DFT (PBE) predicts that BaSrOSe in P4/mmm (at 6 GPa) has a volume change of -9.637 %.
DFT (PBE) predicts that Mn<sub>3</sub>PtF<sub>8</sub> in P-42m has a max. atomic spin moment m<sub>s</sub> of 4.509 μB.